Computed values

* Na4HCl3 (space group Pm-3m): rSCAN (remark: doubtful) hole mass (harmonic mean over directions) 4.534 m_e
* B1 magnesium sulphide, +2% biaxial strain in the (001) plane, other dimensions held: RPBE hole mass (harmonic mean over directions) 0.510 m_e, energy relative to the unstrained cell 7.068 meV/atom, mean in-plane stress, positive in tension 3.000 GPa
* CdZnTe2 (space group R3m): DFT-PBEsol hole mass (harmonic mean over directions) 0.158 m_e, shear modulus (Hill average) 17.88 GPa, Young's modulus (Hill average) 47.35 GPa, elastic constant C11 71.17 GPa, elastic constant C12 31.74 GPa
* frankdicksonite (barium fluoride), +3% uniaxial strain along [110], other dimensions held: DFT-PBEsol (remark: doubtful) hole mass (harmonic mean over directions) 4.093 m_e
* Sr2ZnN2 (space group I4/mmm), +2.25% biaxial strain in the (001) plane: RPBE (remark: doubtful) hole mass (harmonic mean over directions) 0.839 m_e
* B8P7N (space group P3m1): DFT (LDA) hole mass (harmonic mean over directions) 0.378 m_e
* ordered In0.5Al0.5P (space group P-4m2): DFT-PBE hole mass (harmonic mean over directions) 0.244 m_e
* Al3PAs2 (space group P3m1), +1% biaxial strain in the (10-10) plane: DFT-PBEsol hole mass (harmonic mean over directions) 0.273 m_e, energy relative to the unstrained cell 2.010 meV/atom, mean in-plane stress, positive in tension 1.471 GPa